## K2NaGa3Te6 (C2/m)
r2SCAN results
remark: doubtful: the cell and its end members may not have kept one structure
enthalpy of mixing ΔH_mix from the R-3m end members NaGaTe2 and KGaTe2: 6.091 meV per atom